Calculated properties

hydroxylated monoclinic ZrO2(-111), with 4.5 bridging OH per nm², reaction [C6H6N]* + MoCl5 → Cl* + [C6H6N]MoCl4 at a full inhibitor layer of aniline (bound by aniline + OH* → C6H6N* + H2O; 2.3 per nm²), less one molecule per cell,, 1.33 nm² cell by r2SCAN+rVV10 (remark: not checked against measurements; in the adsorbed product the ligand only bridges to the surface; other bonds change too) -> reaction energy from the separated reactants to the adsorbed products -2.02 eV